Calculated properties

According to r2SCAN meta-GGA, Mg2Pt5CuB2 (P4/mbm) has a nearest neighbours (Pt–B) of 2.22 Å, a nearest neighbours (Mg–B) of 2.53 Å and a nearest neighbours (Pt–Cu) of 2.60 Å.
According to r2SCAN meta-GGA, Ni4P2Y (R-3m) has a states at the Fermi level of 0.60 per eV per atom.
According to r2SCAN+rVV10, Co3PtSe8 (C2/m) has a mean Bader basin volume (Co) of 10.3 Å³, a mean Bader basin volume (Pt) of 17.4 Å³ and a mean Bader basin volume (Se) of 21.5 Å³.
According to r2SCAN+rVV10, galena (lead monosulfide) has a mean electron effective mass of 0.19 electron masses. Measurements on it find an electron mass of 0.16 m_e (halite, density-of-states).
According to r2SCAN+rVV10, Br14FeZr6 (Cmce) has a distance to the next valence band of 0.00 eV.
According to r2SCAN meta-GGA, CNiZr (P-62m) has an interband ε2 (3 eV) of 17 and an interband ε2 (5 eV) of 10.
At the r2SCAN+U level, MnO6Po2 (P2_1/c) shows a net magnetic moment of 0.33 μB per atom.
At the r2SCAN meta-GGA level, Cr5C2 (C2/c) shows an elastic constant (C46) of -22.2 GPa.
According to r2SCAN meta-GGA, P2SSc3 (Immm) has an interband ε2 (0.5 eV) of 3.6, an interband ε2 (0.75 eV) of 1.2, an interband ε2 (1 eV) of 0.60, an interband ε2 (1.25 eV) of 1.1, an interband ε2 (1.5 eV) of 3.6 and an interband ε2 (2 eV) of 6.7.
At the r2SCAN shifted to the HSE06 gap level, AgBi2CuO2Se2 (P-4m2) shows a refractive index at 589 nm (across c) of 3.97 and a refractive index at 589 nm (along c) of 3.81.
At the r2SCAN meta-GGA level, stannic sulfite (P2_1/c) shows a volume of 14.3 Å³ per atom.
At the r2SCAN+U level, Li2MnRuO6 (C2) shows a volume of 10.4 Å³ per atom.
According to r2SCAN meta-GGA, F2MgSSr (P4mm) has a nearest neighbours (Mg–F) of 2.04 Å, a nearest neighbours (Mg–S) of 2.41 Å and a nearest neighbours (Sr–F) of 2.63 Å.
At the r2SCAN meta-GGA level, CaF5Ir (C2/c) shows a theoretical least direct gap with spin-orbit coupling of 1.41 eV.
At the r2SCAN meta-GGA level, GePZr3 (Cmcm) shows a plasma frequency of 2.61 eV, a rms Fermi velocity of 2.83 ×10⁵ m/s, a resistivity times mean free path of 21.9 ×10⁻¹⁶ Ω m², a lowest plasma frequency of 2.17 eV, a highest plasma frequency of 3.25 eV and a resistivity times mean free path along best axis of 14.8 ×10⁻¹⁶ Ω m².
At the r2SCAN meta-GGA level, the 193Ir Mössbauer spectrum of Hf5Ir3Y2 (Cmc2_1) shows a mean isomer shift against Ir metal of 2.35 mm/s.